{"compound": "α-cristobalite SiO2(101) with 4.9 single silanols per nm²", "system": "band of the bend of OH bonded to Hf (the lower in wavenumber of 2 such; one mode per cell) at the reacting site after the step O-Hf(NEtMe)(OH)2* + H2O → O-Hf(OH)3* + HNEtMe (earlier: Hf(NEtMe)4 binds at O-H and loses NEtMe as HNEtMe, then H2O replaces the grafted group's NEtMe with OH, releasing HNEtMe (twice)), 1.6 nm² cell", "method": "r2SCAN+rVV10", "remark": "such values missed their lab check in r2SCAN+rVV10; the product may have lower forms; less sure, as it couples to atoms that were held", "harmonic wavenumber [cm-1]": 627, "harmonic wavenumber with D in place of H [cm-1]": 461}